DFT results

| Compound | Case | Method | Result |
|---|---|---|---|
| product complex of the gas-phase silylation Co(tmeda)Cl2 + SiH4 → Co(tmeda)(SiH3)Cl + HCl | quartet; tmeda: tetramethylethylenediamine | ωB97X-D3(BJ) | Co-Cl distance (bond that the reaction breaks) 3.75 Å; Co-Cl Mayer bond order (bond that the reaction breaks) 0.05; H-Si distance (bond that the reaction breaks) 4.10 Å; H-Si Mayer bond order (bond that the reaction breaks) 0.00; Co-Si distance (bond that the reaction forms) 2.40 Å; Co-Si Mayer bond order (bond that the reaction forms) 0.92 |
| gaseous CoCl(CO)⁻ | doublet, anion of: carbonylchlorocobalt | ωB97X-D3(BJ) | Co-Cl distance 2.184 Å; Co-C distance 1.684 Å; C-Co-Cl angle 180 degrees |
| gaseous CoCl2(C2H4) | - | PBE0-D3(BJ) | Co-Cl distance (centre to ligand) 2.133 Å; Co-C distance (centre to ligand) 2.244 Å; intrinsic atomic orbital charge on the central Co 1.21 e; Bader charge on the central Co 1.14 e |
| transition state of the gas-phase abstraction Co(tmeda)Cl2 + SiH3 → Co(tmeda)Cl + SiH3Cl | triplet path; tmeda: tetramethylethylenediamine | ωB97X-D3(BJ) | Co-Cl distance (breaking bond) 2.35 Å; Co-Cl Mayer bond order (breaking bond) 0.45; Si-Cl distance (forming bond) 2.25 Å; Si-Cl Mayer bond order (forming bond) 0.70 |